Simulation summary

When an O atom (bonded to 2 Si at 1.62 Å with an angle of 125°; 7.5 Å into the amorphous SiO2 from the interface) in a stack of (001)Si/SiO2 structure (model no. 4) is calculated with HSE (remark: one small model of the interface), the O IAO charge (ground state) is -0.93 e.